Computed values

Calculations on Ta(NtBu)(NEt2)3 adsorbed on bare Cu(111) (undissociated, 0.67 molecules/nm²) with rev-vdW-DF2 (remark: the same calculation in r2SCAN+rVV10 missed its lab check) yield a ΔE_ads (negative means binding) of -1.20 eV.
With rev-vdW-DF2, we obtain for SiH3Cl adsorbate on TiN(111) capped with a saturated NH layer in place of the next N layer (undissociated, 1.08 molecules/nm²) (remark: not checked against measurements; an idealized termination) a ΔE_ads (negative means binding) of -0.26 eV.